crystal, symmetry, method, result
Rh5Zn2SiB2, "P4/mbm, No. 127", r2SCAN meta-GGA, nearest neighbours (Rh–B) 2.14 Å; nearest neighbours (Rh–Si) 2.48 Å; nearest neighbours (Zn–B) 2.60 Å
RbCuZrTe3, "P21/m, No. 11", r2SCAN+rVV10, nearest neighbours (Cu–Te) 2.61 Å; nearest neighbours (Zr–Te) 2.81 Å; nearest neighbours (Rb–Te) 3.58 Å
MnCoPd6, "P4/mmm, No. 123", r2SCAN meta-GGA, nearest neighbours (Co–Pd) 2.72 Å; nearest neighbours (Pd–Pd) 2.72 Å; nearest neighbours (Mn–Pd) 2.73 Å
Rb2PmPuTe4, "P2/m, No. 10", r2SCAN+rVV10, nearest neighbours (Pm–Te) 3.16 Å; nearest neighbours (Pu–Te) 3.16 Å; nearest neighbours (Rb–Te) 3.63 Å
Fr2PtPo2, "Immm, No. 71", r2SCAN+rVV10, nearest neighbours (Pt–Po) 2.75 Å; nearest neighbours (Fr–Po) 3.89 Å
La5Sc4Sn4, "I4/m, No. 87", r2SCAN meta-GGA, nearest neighbours (Sc–Sn) 3.01 Å; nearest neighbours (La–Sn) 3.38 Å
TaZn7, Fm-3m, r2SCAN meta-GGA, nearest neighbours (Ta–Zn) 2.75 Å; nearest neighbours (Zn–Zn) 2.75 Å
CuC2O2N2H10Cl2, "P-1, No. 2", r2SCAN+rVV10, nearest neighbours (N–H) 1.03 Å; nearest neighbours (H–C) 1.09 Å; nearest neighbours (N–O) 1.42 Å; nearest neighbours (N–Cu) 1.99 Å; nearest neighbours (Cu–Cl) 2.32 Å
LiPbAcS3, "P21/m, No. 11", r2SCAN+rVV10, nearest neighbours (Li–S) 2.41 Å; nearest neighbours (Pb–S) 2.84 Å; nearest neighbours (Ac–S) 3.02 Å
CeIrAlH2, "P63/mmc, No. 194", r2SCAN meta-GGA, nearest neighbours (Ir–H) 1.68 Å; nearest neighbours (Al–H) 2.49 Å; nearest neighbours (Ce–H) 2.57 Å
LiTl2IrCl6, "P-3m1, No. 164", r2SCAN+rVV10, nearest neighbours (Ir–Cl) 2.35 Å; nearest neighbours (Li–Cl) 2.50 Å; nearest neighbours (Tl–Cl) 3.30 Å
SmMnTeO6, "Cc, No. 9", r2SCAN+U, nearest neighbours (Te–O) 1.89 Å; nearest neighbours (Mn–O) 1.93 Å; nearest neighbours (Sm–O) 2.32 Å
Tl4NpO5, "I4/m, No. 87", r2SCAN+U, nearest neighbours (Np–O) 2.03 Å; nearest neighbours (Tl–O) 2.53 Å
CsCl-type LiPb, -, r2SCAN meta-GGA, nearest neighbours (Li–Pb) 3.07 Å
Pt2AgZn, "R-3m, No. 166", r2SCAN meta-GGA, nearest neighbours (Pt–Zn) 2.60 Å; nearest neighbours (Ag–Ag) 2.82 Å
TaNiP8, "P-31c, No. 163", r2SCAN meta-GGA, nearest neighbours (P–P) 2.23 Å; nearest neighbours (Ni–P) 2.31 Å; nearest neighbours (Ta–P) 2.57 Å
Mg3In4Sn, "C2/m, No. 12", r2SCAN meta-GGA, nearest neighbours (In–In) 3.14 Å; nearest neighbours (Mg–In) 3.16 Å; nearest neighbours (Mg–Sn) 3.18 Å
Ca3Pt3Si, C2/m, r2SCAN meta-GGA, nearest neighbours (Pt–Si) 2.36 Å; nearest neighbours (Pt–Pt) 2.68 Å; nearest neighbours (Ca–Pt) 2.99 Å
Pt6Cu5Sn, Cmmm, r2SCAN meta-GGA, nearest neighbours (Pt–Cu) 2.62 Å; nearest neighbours (Pt–Sn) 2.71 Å
Ba6GaSi2, "Immm, No. 71", r2SCAN meta-GGA, nearest neighbours (Si–Si) 2.45 Å; nearest neighbours (Ba–Si) 3.27 Å; nearest neighbours (Ba–Ga) 3.53 Å
Cs2MgF4, "I4/mmm, No. 139", r2SCAN meta-GGA, nearest neighbours (Mg–F) 1.97 Å; nearest neighbours (Cs–F) 2.97 Å
Y2Pd2Ag3, C2/m, r2SCAN meta-GGA, nearest neighbours (Pd–Pd) 2.66 Å; nearest neighbours (Pd–Ag) 2.76 Å; nearest neighbours (Y–Pd) 2.81 Å
Sr6ZnGa2, "Immm, No. 71", r2SCAN meta-GGA, nearest neighbours (Ga–Ga) 2.51 Å; nearest neighbours (Sr–Ga) 3.28 Å; nearest neighbours (Sr–Zn) 3.47 Å
LaPdPt2Ga2, "Cmmm, No. 65", r2SCAN meta-GGA, nearest neighbours (Pt–Ga) 2.57 Å; nearest neighbours (Pd–Ga) 2.58 Å; nearest neighbours (La–Ga) 3.25 Å
In3Ga12Sn, "P4/mmm, No. 123", r2SCAN meta-GGA, nearest neighbours (Ga–Ga) 2.82 Å; nearest neighbours (Ga–Sn) 2.85 Å; nearest neighbours (In–Ga) 2.85 Å
La2PaPuN6, "P21/c, No. 14", r2SCAN meta-GGA, nearest neighbours (Pu–N) 2.04 Å; nearest neighbours (Pa–N) 2.21 Å; nearest neighbours (La–N) 2.50 Å
CsOH, Pnma, r2SCAN meta-GGA, nearest neighbours (O–H) 0.97 Å; nearest neighbours (Cs–O) 3.06 Å
Mg3AgZn, Pmmn, r2SCAN meta-GGA, nearest neighbours (Ag–Zn) 2.56 Å; nearest neighbours (Mg–Zn) 2.69 Å; nearest neighbours (Mg–Ag) 2.70 Å
LaCoSi, "P4/nmm, No. 129", r2SCAN+rVV10, nearest neighbours (Co–Si) 2.33 Å; nearest neighbours (La–Co) 3.02 Å
Tl2(IO3)3, P-1, r2SCAN meta-GGA, nearest neighbours (I–O) 1.80 Å; nearest neighbours (Tl–O) 2.22 Å
Sr3Pt2Sn4, "C2/m, No. 12", r2SCAN meta-GGA, nearest neighbours (Pt–Sn) 2.62 Å; nearest neighbours (Sr–Pt) 3.27 Å; nearest neighbours (Sr–Sn) 3.40 Å
SrPtGa3, "I4mm, No. 107", r2SCAN meta-GGA, nearest neighbours (Pt–Ga) 2.50 Å; nearest neighbours (Sr–Ga) 3.29 Å